Within transition-state theory on rev-vdW-DF2//r2SCAN+rVV10, tricarbonyl(cycloheptatriene)molybdenum adsorbed on a full inhibitor layer of ethanol (bound by EtOH → C2H5O* + ½ H2; 6.7 per nm²) on bare W(110) (1.48 nm² cell, gas at 10 Pa) (remark: not checked against measurements; with estimated vibrations) is found to have a log10 θeq of the intact molecule at 250 °C, neglecting reactions of -9.9.
Within transition-state theory on rev-vdW-DF2//r2SCAN+rVV10, MoCl5 adsorbed on hydroxylated monoclinic HfO2(-111), with 2.3 terminal OH and 2.3 bridging OH per nm² (1.31 nm² cell, gas at 10 Pa) (remark: not checked against measurements; includes a rearrangement of the surface) is found to have a log10 θeq of the intact molecule at 250 °C, neglecting reactions of 0.0.
Within transition-state theory on r2SCAN+rVV10, bis(ethylcyclopentadienyl)ruthenium adsorbed on a full inhibitor layer of butanethiol (bound by BuSH → C4H9S* + ½ H2; 5.9 per nm²), less one molecule per cell, on bare (100) face of copper (1.01 nm² supercell, gas pressure 10 Pa) (remark: not checked against measurements; crowded by its periodic images; the reference layer relaxed to a lower form; with estimated vibrations) is found to have a log10 θeq of the intact molecule at 250 °C, neglecting reactions of -8.5.
Within transition-state theory on r2SCAN+rVV10, bis(ethylcyclopentadienyl)ruthenium adsorbed on a full inhibitor layer of octylphosphonic acid (bound by OctPO3H2 + OH* → PC8H18O3* + H2O; 4.1 per nm²), less one molecule per cell, on amorphous SiO2 surface with an OH density of 4.1 nm⁻² (1.45 nm² supercell, gas pressure 10 Pa) (remark: not checked against measurements; one patch of a glass that a learned potential made; the reference layer relaxed to a lower form; the slab has a lower form; with estimated vibrations) is found to have a log10 θeq of the intact molecule at 250 °C, neglecting reactions of -8.1.
Within transition-state theory on rev-vdW-DF2//r2SCAN+rVV10, Mo(CO)6 adsorbed on a full inhibitor layer of benzotriazole (bound by benzotriazole → C6H4N3* + ½ H2; 5.0 per nm²), less one molecule per cell, on clean TiN(100) (1.78 nm² supercell, gas pressure 10 Pa) (remark: not checked against measurements; with estimated vibrations) is found to have a log10 θeq of the intact molecule at 250 °C, neglecting reactions of -10.3.
Tricarbonyl(2,3-dimethylbutadiene)ruthenium adsorbed on amorphous Al2O3 slab terminated by 7.2 F per nm² (1.11 nm² supercell, gas pressure 10 Pa) was studied in transition-state theory on rev-vdW-DF2//r2SCAN+rVV10 (remark: not checked against measurements; one patch of a glass that a learned potential made; the slab has a lower form), where its log10 θeq of the intact molecule at 250 °C, neglecting reactions equals -5.2.
Bis(cyclopentadienyl)dimethylhafnium adsorbed on a full inhibitor layer of 3-hexyne (bound by hexyne → C6H9* + ½ H2; 3.2 per nm²), less one molecule per cell, on bare (0001) face of ruthenium (1.57 nm² supercell, gas pressure 10 Pa) was studied in transition-state theory on rev-vdW-DF2//r2SCAN+rVV10 (remark: not checked against measurements; with estimated vibrations), where its log10 θeq of the intact molecule at 250 °C, neglecting reactions equals -9.9.